DFT results

According to r2SCAN with semicore states, a Zn atom (bonded to 4 O at 1.95 to 2.10 Å) in amorphous In-Zn oxide (In:Zn = 1:5) (defect-free, quenched sample 6) (remark: such values missed their lab check; a learned potential made the glass; the sign means little, as η is near 1) has a ⁶⁷Zn NMR quadrupolar coupling parameter C_Q of 16.5 MHz. According to r2SCAN, a Zn atom (bonded to 4 O; 3.31 Å from the defect) at interstitial H (charge -1; as H on metal; nearest metals Zn at 1.6 Å, Ga at 2.1 Å, Ga at 2.4 Å, Zn at 3.0 Å and Zn at 3.1 Å) in amorphous Ga-Zn oxide (Ga:Zn = 1:1) (remark: such values missed their lab check; a learned potential made the glass; usually not the lowest form at this charge) has a ⁶⁷Zn NMR quadrupolar coupling parameter C_Q of -15.6 MHz and an asymmetry η$_Q$ of the quadrupole coupling tensor of 0.47.